Calculated properties

Al2GaInP4 [R3m] / rSCAN / CBM effective mass 0.36 m_0
PdRuHf2P2 [Ama2] / DFT-LDA / theoretical E_gap 0.66 eV
GaFe6Ta [P4/mmm], +3% uniaxial deformation along [001] / GGA-PBEsol / total magnetic moment per atom 1.42 Bohr magnetons per atom
SnTa3C [Cmcm] / MACE-MPA-0 (machine-learned potential) (remark: without LO-TO splitting) / maximum zone-center phonon frequency (no LO-TO splitting) 484 1/cm
Ga3BN2P2 [P3m1], P = 9 GPa / GGA-PBEsol / atomic volume 13.1 Å³/atom
CoRu3 [Pmm2] / GGA-PBEsol / atomic volume 12.6 Å³/atom
NiCoHfSc [F-43m], +3.38% [001]/[110] shear strain / r²SCAN / density of states within about 0.2 eV of the Fermi energy 0.792 states/eV per atom / mean carrier speed at the Fermi energy 4.173 10⁵ m/s / energy relative to the unstrained structure 2.936 meV per atom / τ_shear 1.873 GPa
Sc3Au2Zn2Ge2 [Cm] / r²SCAN / atomic volume 18.0 Å³/atom
Ca2IrNi3P4 [P-4m2], at 16 GPa / r²SCAN+SOC / density of states within about 0.2 eV of the Fermi energy 0.434 states/eV per atom
Ga2AlSb2P [Imm2] / r²SCAN / CBM effective mass 0.26 m_0
GaAlAg2O4 [P2/m] / SevenNet-0 (machine-learned potential) / atomic volume 12.0 Å³/atom
Co3Pd2 [P4/mmm] / r²SCAN+rVV10 / density of states within about 0.2 eV of the Fermi energy 0.689 states/eV per atom / degree of spin polarisation around EF -59.15 % / maximum spin magnetic moment on a single atom 2.132 μ_B
Ga3InPAs2Sb [P1] / GGA-PBEsol / atomic volume 24.7 Å³/atom
C2I4O2Pt2 [C2/c] / rev-vdW-DF2 / theoretical E_gap 1.31 eV
AlInCoSe4 [I-4] / vdW-DF-cx+U / maximum spin magnetic moment on a single atom 2.626 μ_B
Hf3InO [Cmcm] / MACE-MPA-0 (machine-learned potential) / heat of formation -1.13 eV per atom
ZrAl2BaO6 [P21/c], biaxially strained by -1.2% in the (001) plane / r²SCAN / atomic volume 13.5 Å³/atom
Sn2PdLa [P4/nmm] / LDA (VWN) / density of states within about 0.2 eV of the Fermi energy 0.681 states/eV per atom
C3H3IO2 [Cmce], P = 1.5 GPa / r²SCAN+D3(BJ) / harmonic average of the effective mass of holes over crystal directions 2.429 m_0
In2CuCoNi2 [P3m1], biaxially strained by -1.5% in the (0001) plane / GGA-PBEsol / lattice parameter along the a axis 4.160 Å / lattice constant c 5.261 Å / ρ 9.890 g/cm3 / average nearest-neighbour interatomic distance 2.539 Å / minimum distance from Cu to its nearest neighbors 2.550 Å / longest center-to-vertex distance in the Cu coordination polyhedron 2.921 Å
ZnBe2Mg2Te5 [R3m] / r²SCAN / density of states within about 0.2 eV of the Fermi energy 0.211 states/eV per atom
C10H8N2S2 [P21/c], at 1.5 GPa / HSE06+D3 / longest center-to-vertex distance in the S coordination polyhedron 1.736 Å / volume change -9.722 %
Mn2FeCoC4 [I-4] / GGA-PBEsol / heat of formation 0.42 eV per atom
AlRu4Nb3 [R-3m] / r²SCAN / atomic volume 15.1 Å³/atom